Simulation summary

formula & case & method & shortest bond from adsorbate O to surface Ni [Å] \\
\hline
propan-2-ol on the clean nickel (111) surface & molecularly adsorbed at 1.20 per nm² & vdW-DF2 & 2.21 \\